Simulation summary

* Ti on Zn's site with added H near the interface of amorphous HfO2 on amorphous InGaZn4O7, 2.0 Å into the amorphous InGaZn4O7 from interface 1: HSE06 (remark: one site in one model; an unsure charge correction; not checked against measurements) hydrogen binding energy with respect to interstitial H 5.8 Å into amorphous InGaZn4O7 (positive = bound), Fermi level at the valence-band maximum of amorphous InGaZn4O7 0.56 eV, E_b (positive if bound) vs. interstitial H 5.8 Å into amorphous InGaZn4O7, E_F at the conduction band minimum of amorphous InGaZn4O7 0.56 eV